First-principles data

Formula & Space group & Case & Theory & Remark & Result \\
\hline
bare TiN(111), ending in Ti & - & surface Ti atom (bonded to 3 N, and to 3 O of the adsorbate; 0.1 Å above the adsorbate-free surface's top heavy atom) beside reacted RuO4 (split into Ru (on Ti) and 4 × O (on Ti)), surface coverage 1.08 nm⁻² & r²SCAN+rVV10 & other products may be lower & shortest bond length Ti-N 2.14 Å; longest bond length Ti-N 2.15 Å; shortest bond length Ti-O (to the adsorbate) 1.96 Å; longest bond length Ti-O (to the adsorbate) 1.99 Å \\
Hf & P63/mmc & Ag migration by the vacancy mechanism, on Hf's site, paired with a vacancy of Hf & optB86b-vdW on r²SCAN geometries & the same calculation in r2SCAN missed its lab check on differences between solutes & activation energy of diffusion with equilibrium vacancies 3.12 eV; activation energy of diffusion at a fixed vacancy concentration 0.79 eV \\
Ga-Zn-O in the amorphous phase (Ga:Zn at. ratio 1:5) & - & O atom (bonded to 1 Ga and 2 Zn; 3.65 Å from the defect) at an O vacancy holding two H (charge +2; as one H on metal and a hydroxyl; the missing O was bonded to 2 Ga and 1 Zn; nearest metals Ga at 1.7 Å, Zn at 2.0 Å, Ga at 2.9 Å, Zn at 3.0 Å and Ga at 3.3 Å) & r²SCAN & not checked against measurements; a learned potential made the glass; without the cell's charged background, about 0.2 eV higher per unit of positive charge; with the core hole its sign may differ & initial-state O 1s binding-energy shift (relative to its element's mean in the defect-free film) -0.30 eV; initial-state O 1s binding-energy shift (relative to the same atom without the defect) 0.21 eV \\
TaB$_2$ & No. 191 & tin diffusion by exchange with a vacancy, occupying the Ta lattice site, associated with a missing Ta atom & r²SCAN & not checked against measurements; the ideal crystal is unstable in this method & solute-vacancy binding energy (positive if they attract) 0.38 eV \\
gaseous Se(iPr)2 & - & name: diisopropylselenium & binary-encounter-Bethe (BEB) theory on G0W0 levels//ωB97X-D3(BJ) & not checked against measurements & electron energy at the peak of the ionization cross section 68 eV \\
bare wurtzite ZnO(10-10) & - & reaction AlCl3 → AlCl2* + Cl* (dissociative adsorption), simulation cell of area 1.34 nm² & r²SCAN+rVV10 & - & Al-O distance at the transition state (a bond that the reaction forms) 1.80 Å; Cl-Zn distance at the transition state (a bond that the reaction forms) 2.24 Å; Al-Cl distance at the transition state (a bond that the reaction breaks) 3.22 Å \\
TS1 for Zr–O bond cleavage in Zr(OH)$_3$-OZr(OH)$_3$ (ZrO$_2$ cluster model) by aqueous HF$_2$⁻ & - & 4 further explicit waters, etchant at 1 mol/L, a path on which the metal first binds the new group; at this point: Zr-F forms & B3LYP-D4/C-PCM & - & Zr-O distance (bond to the leaving group) 2.180 Å; magnitude of the imaginary frequency 67 cm-1; Zr-F distance (forming bond) 2.665 Å; angle between the forming bond and the bond to the leaving group 78 degrees \\
aqueous H$_2$O$_2$ etch step on an oxidized Ge nitride surface (cluster GeF$_3$-NHGe(OH)$_3$, Ge-N bond broken, O-O bond kept) & - & microsolvated by 3 extra waters, 1 mol/L etchant, associative route & LC-ωPBE-D3(BJ)/SMD//B3LYP-D4 & this method missed its lab check; the change with temperature is unreliable; rough, as its top isn't a saddle & log10 of the Eyring rate per bond in s⁻¹ (80 °C, 1 mol/L of etchant) 4.8 \\
Al$_2$SiO$_5$/GaN(0001) & - & O atom (bonded to 1 Si at 1.56 Å and 1 Al at 1.73 Å with an angle of 163°; 3.3 Å from the defect's centre; 2.7 Å into the amorphous Al2SiO5 from the interface at the Ga face (0001) of GaN) at a Ga dangling bond (backed by three N) with added F (charge 0; 0.2 Å into the GaN from the interface at the Ga face (0001) of GaN) in a stack & r²SCAN ΔSCF on HSE06 geometries & atoms' shifts narrowly missed their lab check; one small model of the interface & core-level O 1s binding-energy shift (relative to the mean line inside the amorphous Al2SiO5 without the defect) -0.74 eV \\
zincblende ZnS & No. 216 & antisite sulfur on the zinc sublattice, ground-state configuration in each charge state & r²SCAN & not checked against measurements & relaxation volume (charge -1, Fermi level at the valence band top) 10.8 Å³; relaxation volume (charge -1, Fermi level at the conduction band bottom) 1.4 Å³; slope of the formation energy with tensile biaxial strain in the (001) plane (charge -1, Fermi level at the valence band top, minimum over orientations) -51 meV/%; slope of the formation energy with tensile biaxial strain in the (001) plane (charge -1, Fermi level at the valence band top, maximum over orientations) -38 meV/%; slope of the formation energy with tensile strain under uniaxial stress along [110] (charge -1, Fermi level at the valence band top, minimum over orientations) -50 meV/%; slope of the formation energy with tensile strain under uniaxial stress along [110] (charge -1, Fermi level at the valence band top, maximum over orientations) -3 meV/% \\
Si-terminated PtSi(011) with subsurface interstitial O & - & axes b < a < c, 1.3 O atoms/nm², most stable site up to 2.37 Å deep & rev-vdW-DF2 & this method missed its lab check on pure metals; metastable, as a structure with a displaced host atom lies lower & absorption energy (O taken from gaseous H2O minus H2, negative if exothermic) 1.15 eV \\
Co at the [001] Σ17 (410) symmetric tilt GB in fcc Cu & - & taking the place of copper atoms, 1.26 solute atoms per square nanometre & LDA & - & magnetic moment of the Co solute 1.55 μB \\